First-principles data

ωB97X-D3(BJ) gives the homogeneous gas reaction in which YCl3 and SiH(CH3)3 swap ligands to yield YHCl2 and SiCl(CH3)3 an Y–H internuclear separation for the new bond in the first-listed product of 1.97 angstrom, a Mayer bond order of the new Y-H bond in the first product of 0.95, a Hirshfeld charge of Y in the first product of 0.86 e, a d(Si–Cl) of the new bond in the second product of 2.08 angstrom, a Mayer bond order of the second product's new silicon–chlorine bond of 1.09 and a Hirshfeld charge of the silicon atom in the second product of 0.39 e.